| Crystal | Case | Functional | Remark | Result |
|---|---|---|---|---|
| reaction Ir(C2H4)2(Cp)* → Ir(C2H4)(Cp)* + C2H4* on Ir(211) precovered with 7.7 O per nm² | slab area 1.82 × 10⁻¹⁴ cm² per cell | harmonic transition-state theory on RPBE//rev-vdW-DF2 | may be too fast, as any rise to the separated fragments isn't counted | log10(k$_1$/s⁻¹), forward step, T = 200 °C 5.1; log10(k$_1$/s⁻¹), forward step, T = 300 °C 6.6; log10(k$_1$/s⁻¹), forward step, T = 400 °C 7.6; base-10 logarithm of the reaction probability per incident gas molecule at 300 °C, if not blocked by the layer -10.4 |
| reaction Si$_2$H$_6$* → SiH$_3$SiH$_2$* + H* on Si-terminated CoSi$_2$(111) precovered with 4.0 (Cp) per nm² | slab area 1.49 × 10⁻¹⁴ cm² per cell | harmonic transition-state theory on r²SCAN+rVV10//rev-vdW-DF2 | the same calculation in rev-vdW-DF2 missed its lab check on clean surfaces' barriers; the layer has a lower arrangement that the search missed | log10(k$_1$/s⁻¹), forward step, T = 200 °C 1.7; log10(k$_1$/s⁻¹), forward step, T = 300 °C 3.4; log10(k$_1$/s⁻¹), forward step, T = 400 °C 4.7; base-10 logarithm of the reaction probability per incident gas molecule at 300 °C, if not blocked by the layer -8.5 |
| reaction Rh(EtCp)(cod)* + O* → Rh(EtCp)* + cyclo[CH(O)CH2CH2CHCHCH2CH2CH]* on Rh(211) | cod: 1,5-cyclooctadiene | harmonic transition-state theory on RPBE//rev-vdW-DF2 | an adsorbate's ring lies on the surface, and has nearly left its metal; the barrier may be far too high, as the path may not begin at the reactant's lowest pose; only an estimate, as no saddle converged | log10(k$_f$/s⁻¹) at 200 °C, per site at unit coverages -13.1; log10(k$_f$/s⁻¹) at 300 °C, per site at unit coverages -8.7; log10(k$_f$/s⁻¹) at 400 °C, per site at unit coverages -5.6; common logarithm of the rate constant of the back reaction in s⁻¹ per site, at 300 °C and unit coverages -19.8 |
| *MoF$_5$ → *MoF$_4$ + *F on Mo(110) predosed with aluminum to 14.3 atoms nm⁻² | slab area 1.12 × 10⁻¹⁴ cm² per cell | harmonic transition-state theory on r²SCAN+rVV10//rev-vdW-DF2 | the same calculation in rev-vdW-DF2 missed its lab check on clean surfaces' barriers; an adsorbed state may be short-lived; it may split as it lands; may be too fast, as any rise to the separated fragments isn't counted | log10(k$_1$/s⁻¹), forward step, T = 200 °C 12.2; log10(k$_1$/s⁻¹), forward step, T = 300 °C 12.3; log10(k$_1$/s⁻¹), forward step, T = 400 °C 12.4 |